DFT results

r2SCAN+U predicts that FeInO5Sr2 (space group Cmc21, No. 36) has a net spin moment of 0.00 μB/atom.
DFT-HSE06 gives Er2HoNa3Te6 (space group C2/m, No. 12) (remark: 4f levels left out) a theoretical lowest direct bandgap of 2.50 eV, a theoretical energy gap including spin-orbit interaction of 1.50 eV and a theoretical minimum direct band gap with spin-orbit coupling of 2.36 eV.
r2SCAN+rVV10 gives SrCuCmSe3 (space group Cmcm) an electron m* (∥ a) of 0.46 mₑ, an electron m* (∥ b) of 0.97 mₑ and an electron m* (∥ c) of 1.1 mₑ.
DFT-r2SCAN predicts that B2Co9Ge4 (space group I-42m, No. 121) has an EFG Vzz (Ge) of 11.9 ×10²¹ V/m², a ηQ(Ge) of 0.13, a magnitude of CQ(Ge) of 56.2 MHz, a position of the highest-frequency peak in the germanium NQR spectrum of 9.36 MHz, an EFG Vzz (B) of 0.76 ×10²¹ V/m² and a ηQ(B) of 0.48.
DFT-r2SCAN gives Ag7Al5Y (space group Imm2, No. 44) a nearest-neighbour Ag–Al distance of 2.64 angstrom, a distance between nearest aluminum atoms of 2.66 angstrom and a nearest-neighbour Y–Ag distance of 3.07 angstrom.
DFT-r2SCAN predicts that CaYbAgSi3 (space group Fmmm) has an E_f of -0.55 eV/atom.
r2SCAN+rVV10 predicts that CoPdSb6 (space group C2/m, No. 12) has an average Bader charge of Co of -0.22 e, an average Bader charge of Pd of -0.54 e and an average Bader charge of Sb of 0.13 e.
DFT-r2SCAN predicts that B2FeNb2Ru5 (space group P4/mbm, No. 127) has an average Bader volume per Nb atom of 12.6 Å³, an average Bader volume per Fe atom of 10.5 Å³, an average Bader volume per Ru atom of 15.4 Å³ and an average Bader volume per B atom of 7.2 Å³.
DFT-r2SCAN predicts that NpS2 (space group Fm-3m, No. 225) has an E above hull of 21 meV per atom, a cohesive energy (E_coh) of 5.29 eV/atom, a calculated density of 7.31 g cm⁻³ and a formation enthalpy with spin-orbit coupling of -1.847 eV/atom.
r2SCAN+rVV10 predicts that AsGe2Se3Y6 (space group C2/m, No. 12) has an EFG Vzz (Ge) of 0.80 ×10²¹ V/m², a ηQ(Ge) of 0.22, a magnitude of CQ(Ge) of 3.79 MHz, a position of the highest-frequency peak in the germanium NQR spectrum of 0.628 MHz, an EFG Vzz (As) of 1.63 ×10²¹ V/m² and a ηQ(As) of 0.56.
DFT-r2SCAN predicts that LaPdCuSn2 (space group P4/nmm) has a cell volume per atom of 22.1 Å3/atom.
DFT-r2SCAN gives AlAu4Zr5 (space group P4/mmm, No. 123) a net spin moment of 0.00 μB/atom.
DFT-r2SCAN predicts that LaNi4Al (space group P-6m2) has a magnitude of CQ(Al) of 11.0 MHz and a position of the highest-frequency peak in the aluminum NQR spectrum of 3.31 MHz.
DFT-r2SCAN gives Cl2HgO2Pb2 (space group C2/m, No. 12) a r2SCAN band gap without spin-orbit coupling of 2.64 eV.
DFT-r2SCAN gives AlGa14Zn (space group P4/mmm, No. 123) a distance between nearest gallium atoms of 2.82 angstrom, a nearest-neighbour Ga–Al distance of 2.83 angstrom and a nearest-neighbour Zn–Ga distance of 2.83 angstrom.
DFT-r2SCAN predicts that Ba2Ge6Pd (space group P-3m1, No. 164) has an E_f of -0.47 eV/atom.
r2SCAN+rVV10 gives Cu3TaTe2Se2 (space group Cmm2) an average Bader volume per Cu atom of 15.3 Å³, an average Bader volume per Ta atom of 15.2 Å³, an average Bader volume per Te atom of 35.4 Å³ and an average Bader volume per Se atom of 29.7 Å³.
r2SCAN+U shifted to the HSE06 gap predicts that Mn3Ni3O16Te2 (space group Cm, No. 8) has a RI at 589 nm (24° from the c axis) of 2.51, an index of refraction at 589 nm along a principal axis tilted 26° from a of 2.77 and a refractive index along the b axis at 589 nm of 2.92.
r2SCAN+rVV10 gives C13H9N5O2 (space group P-1, No. 2) an effective mass of electrons of 5.30 mₑ.
DFT-r2SCAN gives S8SbTa3 (space group P63mc, No. 186) a magnitude of CQ(Sb) of 42.0 MHz and a position of the highest-frequency peak in the antimony NQR spectrum of 12.6 MHz.
r2SCAN shifted to the HSE06 gap + spin-orbit coupling predicts that Cs3IBr2 (space group P-3m1) has a RI at 589 nm (polarization ⊥ c) of 1.68 and a refractive index along the c axis at 589 nm of 1.69.
DFT-HSE06 gives Ac2BaH8 (space group Immm, No. 71) a theoretical lowest direct bandgap of 3.57 eV, a theoretical energy gap including spin-orbit interaction of 2.52 eV and a theoretical minimum direct band gap with spin-orbit coupling of 3.55 eV.
DFT-r2SCAN gives Pd2Ti3Zn (space group Pmmm, No. 47) a cell volume per atom of 15.4 Å3/atom.
r2SCAN+rVV10 predicts that Sn5Te6 (space group C2/m) has an average Bader volume per Sn atom of 24.3 Å³ and an average Bader volume per Te atom of 38.7 Å³.
r2SCAN+rVV10 predicts that Au2BaBi2 (space group P21/m, No. 11) has an imaginary part of the interband dielectric function at 3 eV of 13 and an imaginary part of the interband dielectric function at 5 eV of 6.7.
DFT-r2SCAN predicts that CaIn3Sn2 (space group Cmmm) has a cell volume per atom of 26.7 Å3/atom.
r2SCAN+rVV10 predicts that Cs3Ge2I7 (space group I4/mmm, No. 139) has a theoretical lowest direct bandgap of 0.93 eV and a theoretical energy gap including spin-orbit interaction of 0.79 eV.
DFT-r2SCAN predicts that BaGa2Y (space group P4/mmm, No. 123) has an EFG Vzz (Ga) of -0.23 ×10²¹ V/m², a ηQ(Ga) of 0.00, a magnitude of CQ(Ga) of 0.940 MHz and a position of the highest-frequency peak in the gallium NQR spectrum of 0.470 MHz.
DFT-r2SCAN gives Ta5W4Zn (space group P4/mmm, No. 123) a cell volume per atom of 16.6 Å3/atom.
DFT-r2SCAN predicts that CCrMgSc2 (space group P4/mmm, No. 123) has an imaginary part of the interband dielectric function at 3 eV of 11 and an imaginary part of the interband dielectric function at 5 eV of 6.9.
r2SCAN+U gives Al2Bi2Fe2O9 (space group Pbam, No. 55) an electron m* (∥ c) of 34 mₑ, an electron m* (∥ b) of 36 mₑ and an electron m* (∥ a) of 38 mₑ.
DFT-r2SCAN gives hexagonal Y2Fe17 (space group P63/mmc) an average Bader charge of Y of 1.66 e and an average Bader charge of Fe of -0.20 e.